According to r2SCAN+rVV10, the (311) surface of AsPtRu [No. 225] has a work function of 4.91 eV.

At the DFT (r2SCAN) level, BCdLiO<sub>3</sub> [No. 174] shows a density of 4.56 g/cm³, an energy above competing phases of -25 meV/atom and a cohesive energy of 5.02 eV/atom. As measured, BCdLiO3 (P-6) has a density of 4.5 g/cm³ (hexagonal, single crystal).

According to r2SCAN+rVV10, AcTe<sub>2</sub> [No. 14] has a volume of 34.7 Å³/atom.

According to hybrid DFT (HSE06), LuO<sub>4</sub>Rb<sub>2</sub>Sc [No. 12] has a computed least direct gap of 5.00 eV.

At the r2SCAN+U+rVV10 level, Ba<sub>2</sub>O<sub>13</sub>Ti<sub>6</sub> [No. 12] shows a net magnetic moment of 0.00 μB/atom.

At the PBE0 level, Li<sub>15</sub>MnNO<sub>7</sub> [No. 6] shows a formation energy of -1.58 eV/atom.

At the DFT (r2SCAN) level, C<sub>8</sub>Ge<sub>3</sub>Mo<sub>6</sub>Ti<sub>2</sub>V<sub>2</sub>Zn [No. 8] shows a formation energy of -0.34 eV/atom.

At the DD-r2SCANH with spin-orbit coupling level, Be<sub>3</sub>CdHgSe<sub>5</sub> [No. 9] shows an excess of the least direct gap over the band gap by DD-r2SCANH of 0.00 eV.

At the DFT (r2SCAN) level, the (0001) surface of AgAsBa<sub>2</sub>Li<sub>2</sub>Te<sub>2</sub> [No. 194] shows a surface energy of 0.26 J/m2.

At the r2SCAN+rVV10 level, BrCl<sub>5</sub>Sr<sub>3</sub> [No. 12] shows a formation energy of -2.76 eV/atom.

According to DFT (r2SCAN), the (310) surface of O<sub>3</sub>RaTa [No. 221] has a surface energy of 1.19 J/m2.

At the DFT (r2SCAN) level, Sc3Ni2Si2I [P63/mmc] shows a formation energy of -0.90 eV/atom.

At the r2SCAN+rVV10 level, AlGaGe<sub>5</sub>O<sub>13</sub> [No. 2] shows a formation energy of -2.10 eV/atom.

At the PET-MAD corrected by r2SCAN+U, by classical dynamics level, Bi<sub>3</sub>O<sub>6</sub>Y [No. 121] (remark: from a line fitted to a curved Arrhenius plot) shows an activation energy of O's diffusion with 2% of its sites empty, in dynamics under a potential corrected by DFT of 1.05 eV.

According to DFT (r2SCAN), AlFe<sub>13</sub> [No. 123] has a density of 7.52 g/cm³, an energy above competing phases of 24 meV/atom, a cohesive energy of 4.62 eV/atom and a states at Fermi level of 0.66 per eV per atom.

According to r2SCAN, against HSE06's band edges, an As dopant on a Se site (As<sub>Se</sub>) in O<sub>2</sub>SeY<sub>2</sub> [No. 164] has a dopant acceptor level above the valence-band top of 1.20 eV and a defect's deepest level, from the nearer band edge of 1.20 eV.

According to r2SCAN+rVV10, Pb17BiTi6O36 [Pm] has a formation energy of -1.77 eV/atom.

According to r2SCAN+U+rVV10, CuO<sub>3</sub>Ta [No. 14] (spin-restricted) has a volume of 12.0 Å³/atom.

At the DFT (r2SCAN) level, the (101) surface of AuGa<sub>2</sub>Ti [No. 123] shows a work function of 4.35 eV.

According to r2SCAN+rVV10, BiIn<sub>2</sub>Te [No. 166] has a volume of 29.8 Å³/atom.

According to a fit to the RPA's screening (on r2SCAN's bands), AgNaO<sub>16</sub>P<sub>6</sub> [No. 1] has an inverse range of the screening of 1.41 Å⁻¹.

At the r2SCAN+U level, Co<sub>2</sub>O<sub>12</sub>Si<sub>3</sub>SrY<sub>2</sub> [No. 142] (remark: the magnetic order is undecided) shows a net magnetic moment of 0.00 μB/atom.

According to DFT (r2SCAN), CN<sub>2</sub>SrZr<sub>2</sub> [No. 164] has a density of 6.10 g/cm³, an energy above competing phases of 42 meV/atom, a cohesive energy of 6.41 eV/atom and a states at Fermi level of 0.07 per eV per atom.

According to hybrid DFT (HSE06), CdN<sub>2</sub>Sn [No. 33] has a computed least direct gap of 0.82 eV and a computed band gap with spin-orbit coupling of 0.82 eV.

At the rev-vdW-DF2 level, Br<sub>10</sub>Hg<sub>3</sub>Ti<sub>5</sub> [No. 11] shows a volume of 24.5 Å³/atom.

According to DFT (PBEsol), CdLaNbO<sub>7</sub>Ti [No. 74] has a volume of 12.6 Å³/atom.

According to DFT (r2SCAN), AlB<sub>4</sub>HN<sub>4</sub>O<sub>6</sub>Si<sub>2</sub> [No. 2] has a net magnetic moment of 0.00 μB/atom.

At the DFT (r2SCAN) level, GeNiTh [No. 194] shows a shear modulus of 43 GPa and a Young's modulus of 115 GPa.

At the DFT (r2SCAN) level, the (10-13) surface of FeN<sub>2</sub>W [No. 194] shows a surface energy of 2.43 J/m2.

At the DFT (r2SCAN) level, ZrNb7In20 [Amm2] shows a computed band gap of 0.00 eV.

According to r2SCAN+rVV10, the (01-11) surface of Ge<sub>2</sub>MgTe<sub>2</sub> [No. 164] has a work function of 5.13 eV.

At the DFT (r2SCAN) level, Cu<sub>2</sub>Na<sub>4</sub>PSb [No. 38] shows a net magnetic moment of 0.00 μB/atom.